Crystal; Symmetry; System; Functional; Remark; Result
2H-AlN; -; barium replacing aluminum, charge -1, no free-carrier scattering, 1e20 defects/cm³, averaged over directions; r2SCAN + T-matrix and Boltzmann transport; "this method missed its lab check on dopants that give free carriers; the defect's scattering is probably a little low"; lattice thermal conductivity at 300 K (with only the defect's force-constant change) 134 W/(m K)
polar o-phase (Pca21) HfO2 (001) film with 6 layers of metal ions and vacuum on both sides; -; polar axis c, with 1 × (F⁻ added on the positive face and H⁺ added on the negative face) per 26 Å² cell; HSE06 on r2SCAN+rVV10 geometries; "not checked against measurements; sensitive to the arrangement of H; the k-mesh can miss a band edge"; "ionisation energy (polarization's positive face) 7.12 eV; ionisation energy (polarization's negative face) 7.14 eV; electron affinity (polarization's positive face) 2.10 eV; electron affinity (polarization's negative face) 2.12 eV; theoretical band gap (counting any surface states) 5.02 eV"
outward diffusion of N at the Cu(100) surface; -; 1.7 N atoms/nm², from its most stable site 2.15 to 4.3 Å deep to that up to 2.15 Å deep; rev-vdW-DF2; -; "overall barrier (without zero-point energy) 0.92 eV; zero-point correction to the barrier -0.03 eV; rate prefactor (300 °C) 9e+12 s⁻¹"
Al on In's site near the interface of amorphous Al2O3 on bixbyite In2O3(001); -; 3.7 Å into the bixbyite In2O3 from interface 1; DFT-r2SCAN; "one site in one model; shallow levels aren't counted"; stable charge across the gap of bixbyite In2O3 0.00 e
Si3N4(0001) (β phase, NH2: 6.0 nm⁻², NH: 6.0 nm⁻²); -; "C atom (bonded to 3 H and C; one of 3 alike) of intact adsorbed AlEt3, coverage 0.67 per nm²"; HSE06 ΔSCF on r2SCAN+rVV10 geometries; its lab check passed, but had no case like this; core-level C 1s binding energy (from the vacuum level of the adsorbate-free surface, calibrated to one measured line) 288.28 eV
reaction CH3C* → CH3* + C* on N-terminated ε-TaN(10-11); -; -; RPBE//rev-vdW-DF2; not checked against measurements; reaction energy (each species adsorbed separately) 0.63 eV
reaction 3/2 NiAl(s) + Ni(CH2CHCH2)Cp(g) → 1/2 Ni5Al3(s) + 11/2 C(s) + 5/2 CH4(g); -; -; optB88-vdW//rev-vdW-DF2; this method missed its lab check, putting depositions too far uphill; "electronic reaction energy -4.82 eV; reaction free energy with each gas at 1 bar (200 °C) -5.52 eV; reaction free energy with each gas at 1 bar (300 °C) -5.65 eV; reaction free energy with each gas at 1 bar (400 °C) -5.78 eV"
4H-SiC; P6_3mc, no. 186; iron replacing silicon, 4H polytype, charge -1, spin 5/2, on the hexagonal site of Si, about C3v symmetry, nucleus: Si with 4 C at 1.85 to 1.89 Å, 3.09 Å from the atom with the most spin, mean of 3 alike; DFT-HSE06; -; "net spin on the atom (in its Voronoi cell) 0.021 electrons; net s spin on the atom (in its PAW sphere) 0.002 electrons; net p spin on the atom (in its PAW sphere) 0.004 electrons; net d spin on the atom (in its PAW sphere) 0.006 electrons"
an isolated pair of neutral O and Ag atoms; -; lowest electronic state found; scalar-relativistic r2SCAN; -; "energy of the next electron configuration found above the lowest (1 Å apart) 0.48 eV; energy of the next electron configuration found above the lowest (1.1 Å apart) 0.22 eV; energy of the next electron configuration found above the lowest (1.2 Å apart) 0.07 eV; energy of the next electron configuration found above the lowest (1.3 Å apart) 0.06 eV; energy of the next electron configuration found above the lowest (1.4 Å apart) 0.16 eV; energy of the next electron configuration found above the lowest (1.5 Å apart) 0.34 eV"
a-InGaZnO4 obtained at a quenching rate of 270 K ps⁻¹; -; "O atom (neighbours Zn at 2.03 Å (which has 5 O), In at 2.05 Å (6 O), In at 2.14 Å (4 O); 3.57 Å from the defect) at an O vacancy holding one H (charge -1; as H on metal; the missing O was bonded to 1 In, 1 Ga and 1 Zn; nearest metals Zn at 1.6 Å, In at 2.0 Å, Ga at 2.5 Å, Zn at 3.1 Å and Zn at 3.5 Å)"; DFT-r2SCAN; "not checked against measurements; a learned potential made the glass; it may ionize in a larger cell; metals trap two of the electrons, and in HSE06 such forms are almost never as stable as charge +1; includes a lasting rearrangement of the glass; without the cell's charged background, about 0.2 eV higher per unit of positive charge; with the core hole its sign may differ"; "initial-state O 1s binding-energy shift (relative to its element's mean in the defect-free film) -1.11 eV; initial-state O 1s binding-energy shift (relative to the same atom without the defect) -0.73 eV"
bond scission of adsorbed AlH3Cl that gives AlH3* and Cl* on iridium (111); -; -; r2SCAN+rVV10//rev-vdW-DF2; "this method puts whole depositions too far uphill; a bond is so stretched that an adsorbate may be little more than its pieces"; reaction energy (each species adsorbed separately) 1.10 eV
α-quartz SiO2; P3221; Ir on Si's site, charge +1; DFT-r2SCAN; -; "Bader charge of O (mean over 2 atoms 1.8 Å from the defect's centre) -1.08 e; Bader charge of O (mean over 2 atoms 1.9 Å from the defect's centre) -1.08 e; Bader charge of Si (mean over 2 atoms 3.1 Å from the defect's centre) 3.21 e; Bader charge of O (one atom 3.1 Å from the defect's centre) -1.61 e; Bader charge of Si (mean over 2 atoms 3.2 Å from the defect's centre) 3.22 e; Bader charge of O (one atom 3.3 Å from the defect's centre) -1.61 e"